Computed values

In₃GaTeSeS₂ (No. 8)
functional: SCAN
remark: doubtful: it includes the strain energy of another functional's geometry
formation energy from the elements: -0.58 eV/atom

Be₂CdS₂Se (No. 36)
functional: AM05
conduction-band effective mass: 0.50 m₀